DFT results

r²SCAN+rVV10 on rescaled r²SCAN geometries gives one Br atom captured by the Ni monovacancy in Ni2Al3 (space group P-3m1) (Br adjacent to 7 Al) (remark: not checked against measurements; the lowest interstitial has a host atom off its site, which may take a high barrier to reach) a binding energy of interstitial Br to the vacancy (positive if they attract, without zero-point energy) of 1.49 eV and a binding energy of interstitial Br to the vacancy (positive if they attract, with zero-point energy from r2SCAN) of 1.49 eV.
PBEsol on rescaled r²SCAN geometries predicts that one Br atom captured by the Hf monovacancy in hafnium nitride (HfN) (space group Fm-3m) (bromine with 6 N and 4 Hf in its coordination shell) (remark: not checked against measurements; the small cell strains the interstitial, raising its energy) has a binding energy of interstitial Br to the vacancy (positive if they attract, without zero-point energy) of 5.27 eV and a binding energy of interstitial Br to the vacancy (positive if they attract, with zero-point energy from r2SCAN) of 5.28 eV.
RPBE on rescaled r²SCAN geometries predicts that one Br atom captured by the Si monovacancy in nickel monosilicide (NiSi) (space group Pnma) (bromine with 6 Ni and 2 Si in its coordination shell) (remark: not checked against measurements; the small cell strains the interstitial, raising its energy) has a binding energy of interstitial Br to the vacancy (positive if they attract, without zero-point energy) of 3.50 eV and a binding energy of interstitial Br to the vacancy (positive if they attract, with zero-point energy from r2SCAN) of 3.50 eV.